Calculated properties

a-Al$_{2}$O$_{3}$ with a surface OH coverage of 7.2 per nm², reaction C4H4N* + H2 → pyrrole + H* at a full inhibitor layer of pyrrole (bound by pyrrole + OH* → C4H4N* + H2O; 2.7 per nm²), lateral cell area 1.11 nm², under 10 Pa of gas | transition-state theory on r2SCAN+rVV10 (remark: this method missed its lab check on layers' densities and losses; a higher saddle may lie on the way; one patch of a glass that a learned potential made; the slab has a lower form) | Arrhenius activation energy E$_{a}$ with the adsorbed state as initial state, T = 250 °C 1.70 eV | log10 of the attempt frequency for reaction from the adsorbed state in s⁻¹ at 250 °C 10.9 | log10 of the surface reaction rate constant relative to the adsorbed state, k in s⁻¹, T = 250 °C -5.4 | decadic logarithm of the reverse reaction rate constant, k in s⁻¹, at 250 °C 6.4 | log10 of the reaction probability per impingement at T = 250 °C -18.8
the reaction Hf(HN(CH3)2)(N(CH3)2)N* → Hf(N(CH3)2)N* + HN(CH3)2* on Hf/N-terminated HfN(100) | harmonic transition-state theory on r2SCAN+rVV10//rev-vdW-DF2 (remark: the same calculation in rev-vdW-DF2 missed its lab check on barriers; the program warned about an electronic state) | log10 k$_{fwd}$ (s⁻¹) at 200 °C 5.6 | log10 k$_{fwd}$ (s⁻¹) at 300 °C 6.7 | log10 k$_{fwd}$ (s⁻¹) at 400 °C 7.4 | log10 of the backward rate constant in site⁻¹ s⁻¹ at 300 °C and unit coverages 9.0
hydroxylated bixbyite Y$_{2}$O$_{3}$(111) with 3.1×10¹⁴ cm⁻² bridging OH groups, reaction OH* + EtSH → SEt* + H2O (surface group's replacement), in-plane supercell area 1.94 nm² | HSE06-D3(BJ)//r2SCAN+rVV10 (remark: not checked against measurements; the product isn't quite the equation's) | energy of the separated products relative to the separated reactants -0.54 eV | ΔE$_{rxn}$ from the separated reactants to the adsorbed products, prior to desorption -1.08 eV | energy cost of desorbing the gaseous product from the surface 0.55 eV
gas-phase reaction La(vinyl)3 → La(vinyl)2 + vinyl | ωB97M-V//PBE0-D3(BJ) (remark: not checked against measurements) | bond strength as the dissociation enthalpy at T = 298 K 339.6 kJ mol⁻¹ | G(products) − G(reactants) at 298 K and 1 bar 291 kJ mol⁻¹ | G(products) − G(reactants) at 500 K and 1 bar 256 kJ mol⁻¹ | G(products) − G(reactants) at 700 K and 1 bar 222 kJ mol⁻¹
isolated neutral Mg–Co atom pair, lowest state found, impact parameter b = 0, vs. E$_{cm}$ | scalar-relativistic MP2 (remark: not checked against measurements; less sure, as one determinant describes the pair poorly) | r$_{min}$ at 30 eV 1.118 Å
formation of Rh(CH$_{3}$CH(CH$_{2}$)CH$_{3}$)(CO)$_{2}$* and Al(CH$_{3}$CH(CH$_{2}$)CH$_{3}$)2Cl* from Rh(CO)$_{2}$* and Al(CH$_{3}$CH(CH$_{2}$)CH$_{3}$)3Cl* on the Al/Rh-terminated RhAl(110) slab | optB88-vdW//rev-vdW-DF2 (remark: the same calculation in rev-vdW-DF2 missed its lab check) | activation energy relative to the separately adsorbed reactants 0.57 eV
bare W(110), reaction TaCl5 → TaCl4* + Cl* at a full inhibitor layer of (dimethylamino)trimethylsilane (bound by SiMe3(NMe2) → SiC5H14N* + ½ H2; 2.0 per nm²), 1.48 nm² cell | r2SCAN+rVV10 (remark: not checked against measurements; the inhibitors move aside, over an unknown barrier; the top may be a constrained point on the way into the layer) | E$_{TS}$ relative to the separated reactants -0.70 eV
amorphous In-Ga-Zn oxide (In:Ga:Zn = 1:1:2), In atom (bonded to 6 O; to 5 O without the defect; 2.55 Å from the defect) at an O vacancy (charge +2; the missing O was bonded to 2 In and 2 Zn; nearest metals Zn at 2.1 Å, In at 2.1 Å, In at 2.5 Å, Zn at 2.7 Å and Zn at 3.3 Å) | r2SCAN (remark: not checked against measurements; a learned potential made the glass; without the cell's charged background, about 0.2 eV higher per unit of positive charge; with the core hole its sign may differ) | initial-state In 1s binding energy relative to the average for indium in the defect-free film 0.41 eV | initial-state indium 1s core-electron binding energy minus that of the same atom without the defect 0.27 eV